{"formula": "2H-tungsten diselenide", "case": "Cl–vacancy defect pair (Cl_Se–V_Se), 2H phase, experimental lattice parameters, -1 charge state, Cs symmetry", "xc": "r²SCAN", "average distance between the defect Cl atom and 3 neighboring W atoms [Å]": 2.435, "total magnetic moment (spin contribution) [Bohr magnetons]": 0}